Computed values

MgZrN2 [R-3m] | DFT (r2SCAN) | formation energy: -1.61 eV/atom
4H-SiC:Al ([Al] = 10^20.45 cm⁻³, growth temperature 2200 °C, anion share 1) | HSE06 defect energies in mass action | log10 of the holes per cm³: 19.65 | supersaturation: 0.151 eV
Mg2Zn5Ge4TeO18 [P3] | hybrid DFT (HSE06) | calculated band gap: 4.26 eV
Tl2TeI6 [P21/c], interstitial H | the study of a defect (r2SCAN+rVV10, against HSE06's band edges) | defect's formation energy in mid-gap, under the growth that favours it: 1.52 eV